DFT results

compound, space group, case, method, remark, log10 of the solubility in C atoms per host atom (100 °C), log10 of the solubility in C atoms per host atom (400 °C), log10 of the solubility in C atoms per host atom (800 °C)
copper, "Fm-3m, cubic", "C–vacancy complex, equilibrated vacancies, P_CH4 = P_H2 = 1 bar, provided no compound phase forms", RPBE on rescaled r2SCAN geometries, not checked against measurements, -54.7, -27.5, -14.7